Simulation summary

Q: What does r2SCAN+rVV10 give for the reaction Ge-Se + NH3 → Ge-NH2 + H-Se of one molecule with one Ge-Se bond in a-GeSe (at one 2.5 Å bond picked for a low transition state, with the attacked Ge bonded to 2 Se, and the leaving Se to 2 Ge at an angle of 93° to the bond, in the product) (remark: a learned potential made the glass; the attacked bond doesn't fully break)?
A: The partial charge of the attacked germanium from Bader analysis is 0.87 e, the net atomic charge of the leaving Se from Bader analysis is -0.21 e, the Bader charge on the N atom of the molecule is -1.37 e and the AIM charge on the hydrogen atom being transferred is -0.02 e.